Computed values

CsAu(210) (Fm-3m) was studied in r2SCAN, where its surface formation energy equals 0.2 J/m2. ZnGe(NH3)2(S4)S2(101) (I212121) was studied in r2SCAN, where its surface formation energy equals 0.2 J/m2. Within r2SCAN, Sr2Ca2MnTiGe2O12(010) (P1) is found to have a surface formation energy of 1.3 J/m2. BaCu3O4(121) (Cmmm) was studied in r2SCAN, where its surface formation energy equals 0.8 J/m2. Within PBEsol, FeNi3Ge4(101) (Pm) is found to have a surface formation energy of 1.7 J/m2. NaHgP(10-11) (P63/mmc) was studied in r2SCAN, where its surface formation energy equals 0.4 J/m2. Cs2AgInCl6 double perovskite(311) (Fm-3m) was studied in r2SCAN, where its surface formation energy equals 0.3 J/m2. Within r2SCAN, CaPdF4(100) (I4/mcm) is found to have a surface formation energy of 0.5 J/m2.